First-principles data

When a Sr_Hf-Si_Hf pair in HfZrO4 (space group #7) (polar orthorhombic phase, Hf and Zr in alternate (001) planes, charge -1, spin 1/2, about C1 symmetry, nucleus: Zr with 7 O at 2.05 to 2.27 Å, 2.27 Å from the atom with the most spin) is calculated with HSE (remark: this charge is never the stable one; the isotropic part is numerically unsure by about 3 MHz; the isotropic part lacks core polarization), the isotropic ⁹¹Zr hyperfine coupling a is 10.7 MHz.
When Ta on Zr's site next to a vacancy of O in monoclinic ZrO2 (space group P21/c) (charge 0, spin 1/2, on the O site with 4 Zr at a mean 2.21 Å, about C1 symmetry, nucleus: Zr with 6 O at 2.08 to 2.22 Å, 3.34 Å from the atom with the most spin) is calculated with DD-PBE0 on HSE06 geometries (remark: hardly checked against measurements for such a metal; the isotropic part is numerically unsure by about 3 MHz; the isotropic part lacks core polarization), the isotropic ⁹¹Zr hyperfine coupling a is 14.6 MHz.